DFT results

Crystal  Space group  Theory  Remark  Result
orthorhombic MoNbO8V2  Cmmm, no. 65  GGA-PBE  doubtful: it includes the strain energy of another functional's geometry  ΔE_f -2.26 eV/atom
hexagonal ordered Na0.5Li0.5O  P63/mmc, no. 194  HSE06@PBE  -  calculated smallest direct gap 4.428 eV